Computed values

| formula | space group | theory | effective mass of electrons [m0] |
|---|---|---|---|
| α-Zr2N2S | - | r2SCAN | 0.44 |
| KYPo2 | R-3m | r²SCAN+rVV10 | 0.50 |
| Na3Ca2RuO6 | C2/m, No. 12 | r2SCAN | 13.00 |
| Sb2TeS2 | R3m | r²SCAN+rVV10 | 0.50 |
| Cs2ZnPb | Cmcm | r2SCAN | 0.20 |
| C7H4N3OTl | P2_1/c, No. 14 | r²SCAN+rVV10 | 3.30 |
| Rb3Ho(AsO4)2 | P-3m1, No. 164 | r2SCAN | 0.45 |
| Ba2H3F | Pmc2_1, No. 26 | r2SCAN | 1.00 |